Computed values

crystal; symmetry; system; theory; remark; result
2H-carborundum (11-20) surface; -; hydrogen-terminated film, 7.7 Å thick; BLYP+D3; doubtful: it includes the strain energy of another functional's geometry; E_surf with the bulk solid and H2 molecules as reference states -0.021 J/m^2
K2 P3 Pb1; R-3m; -; r2SCAN; doubtful; N(E) within ~0.4 eV of E_F 0.303 states/eV per atom
Ge1 N2 O1 Si1 (100) surface; P2_1; 14.4 Å thick film; PBEsol; -; CBM depth below vacuum 3.8 eV
Co1 Ru1 Si2 (100) surface; P2_1; 13.8 Å thick film; PBE; -; surface energy 2.3 J/m^2
Hf1 S2 Se2 Sn1; Pm; -; PBE+D3(BJ); -; V/N 24 Å³ per atom
Ir1 O4 Ti1 (010) surface; P2_1/c; 6.9 Å thick film; PBEsol; -; N(E) within ~0.2 eV of E_F 0.570 states/eV per atom
ZnCl2; Pna21; (100) surface, 6.4 Å film; HSE06@PBE; -; ionization potential (IP) 8.5 eV
platinum disulphide; P-3m1; two-dimensional (2D) nanosheet, 1 layer thick; HSE06; -; ionization potential (IP) 7.1 eV
As1 Ge2 Sb1 Te5; P3m1; neutral antimony-on-arsenic antisite defect (Sb_As), 36-atom cell, chemical potentials of the pure elements; PET-MAD-S 1.6 (machine-learned potential); doubtful: it includes the strain energy of another functional's geometry; E_f -0.3 eV
Ir1 Ni5 Pt2 Si8; Pm; neutral vacant platinum site (Va_Pt) (next to 1 Ir, 2 Ni, 1 Pt and 6 Si), 32-atom simulation cell; LDA; -; N(E) within ~0.4 eV of E_F 0.279 states/eV per atom
Cl3 Cs2 Hg1 I3 Pd1; Fmm2; -; SevenNet-0 (machine-learned potential); -; E_form -1.1 eV atom⁻¹
S1 Se3 Ta1 W1; P3m1; neutral oxygen interstitial (O_i), 24-atom simulation cell; r2SCAN; doubtful: the average over energy may be far from the value at the Fermi level itself, and can even change the other way; N(E) within ~0.4 eV of E_F 0.202 states/eV per atom
As3 Cs6 Sc1 Se3 Y2; P-62m; -; PBEsol; -; "density ρ 3.973 g/cm³; ⟨d_NN⟩ 3.062 Å; unit cell dimension a 8.066 Å; c 10.99 Å; mean separation ⟨d⟩ between yttrium and its 3 closest neighbors 2.743 Å; mean separation ⟨d⟩ between scandium and its 3 closest neighbors 2.584 Å"
Br6 Cl6 K1 Rb3 Se2; R3m; -; PBE+D3(BJ); doubtful; effective mass of electrons 0.46 m_0
Al4 Cu1 Ru1 (11-20) surface; R-3m; 8.2 Å thick film; PBE; -; N(E) within ~0.2 eV of E_F 0.482 states/eV per atom
disilicon dinitride oxide; -; (110)-oriented film, around 9 angstroms thick, outermost nitrogen swapped out for antimony; HSE06@PBE; -; ionization potential (IP) 5.3 eV
ordered Hf0.5Ti0.5C; R-3m; neutral oxygen interstitial (O_i), 28-atom simulation cell; PBE; -; N(E) within ~0.4 eV of E_F 0.172 states/eV per atom
L12 FePd3 (111) surface; Pm-3m; 6.7 Å thick film; PET-OMat-S (machine-learned potential); -; surface energy 1.5 J/m^2
SbBr3; C2/m; sheet, 4 layers; PBE+D3(BJ); -; cleavage energy 0.2 J/m^2
WMoC2S2; Cm; (010) surface, 3.7 Å film; PBE; -; N(E) within ~0.2 eV of E_F 0.514 states/eV per atom
Co1 Ge4 Ni1 Pd2; Pm; gallium incorporated on the germanium sublattice (Ga_Ge) (site 1 of 4), doped with 25% gallium; PBE; -; N(E) within ~0.4 eV of E_F 0.421 states/eV per atom
SnSiGe2; P-4m2; Sb substituting for Sn, 25% Sb; rev-vdW-DF2; -; calculated energy gap between occupied and unoccupied states 0.000 eV
Ga1 In2 Se3; P1; germanium incorporated on the gallium sublattice (Ge_Ga) (site 2 of 2), site fraction 1/6; r2SCAN+D3(BJ); -; "unit cell dimension a 6.816 Å; unit-cell parameter b 6.824 Å; c 8.647 Å; ⟨d_NN⟩ (dopant site, 4-fold coordination) 2.582 Å; relative change in volume per atom 0.324 %"
In3GaSe3S; Cm; -; PBE+D3(BJ); -; effective mass of electrons 0.10 m_0
As3 B3 Ga1 Sb1; Pmm2; neutral boron-on-arsenic antisite defect (B_As) (site 2 of 3), 32-atom simulation cell; PBEsol; -; "average nearest-neighbor outward relaxation at the defect site -0.314 Å; maximum host-atom displacement 0.379 Å"
HfPtGe2; Pmn21; -; PBE; -; E_form -0.5 eV atom⁻¹
Bi1 Br2 Cl2 Li1; Cmmm; -; PBE+D3(BJ); -; "average high-frequency dielectric constant 4.439; long-wavelength index of refraction (isotropic average) 2.107"
In3TeSeS; Cm; sheet, 2 layers; PBE+D3(BJ); doubtful; CBM depth below vacuum 4.4 eV
La1 O6 Sc2 Y1 (010) surface; Cm; 5.2 Å thick film; LDA; -; CBM depth below vacuum 1.8 eV
ordered Mo0.5W0.5Se2; -; two-dimensional (2D) nanosheet; WC; -; ionization potential (IP) 5.4 eV
In2SeS; R3m; -; HSE06@PBE; -; calculated lowest direct band-gap energy E_dir 0.938 eV
Mn9AgIr2N3; P-3m1; -; PBE+rVV10L; -; "N(E) within ~0.4 eV of E_F 0.951 states/eV per atom; spin polarization near E_F 25.12 %; highest spin magnetic moment among all atomic sites 2.994 Bohr magnetons"